First-principles data

GeSi7 in P-4m2 by PBEsol0 => calculated minimum direct band gap 1.889 eV
GaInI6 in C2 by LDA (VWN) => calculated minimum direct band gap 1.219 eV
alpha-CO, pressure: 1 GPa by RS-DDH => calculated minimum direct band gap 11.31 eV
WN2 in P-6m2, under biaxial strain of +2.4% in the (10-10) plane, other dimensions fixed by N12-SX => calculated minimum direct band gap 1.868 eV
1T-HfS2 in P-3m1, +0.75% uniaxial strain along [11-20] by r2SCAN+D3(BJ) => calculated minimum direct band gap 2.224 eV
Sn5STe4 in C2/m by rSCAN (remark: doubtful: the gap is so narrow that the bands may be crossed or inverted) => calculated minimum direct band gap 0.073 eV
HfPtS4 in P-3m1, +2% biaxial strain in the (0001) plane, other dimensions held by optB88-vdW => calculated minimum direct band gap 1.293 eV
AlLaF6 in Fm-3m by GW (G₀W₀@HSE06) => calculated minimum direct band gap 11.46 eV
SnSi7 in Cmm2 by revM06 => calculated minimum direct band gap 1.886 eV
Sn2NaCsO3 in C2 by r2SCANh => calculated minimum direct band gap 2.607 eV
CdZn4S4Te in R3m by DFT (PBEsol) (remark: doubtful: the gap is so narrow that the bands may be crossed or inverted) => calculated minimum direct band gap 0.115 eV
ReBa2H7 in Cm, (001)-plane biaxial strain: -1.6% by HISS+SOC => calculated minimum direct band gap 2.963 eV